Computed values

nickel monosilicide [Pmmn] by LDA (VWN) -> average DOS within approximately ±0.2 eV of the Fermi level 0.275 states/eV per atom, average band velocity magnitude at EF 5.900 10⁵ m/s
Sn2Cu3Ni3 [Pm], uniaxially strained by -3% along [001] by MACE-MPA-0 (machine-learned potential) -> V/N 13 Å³ per atom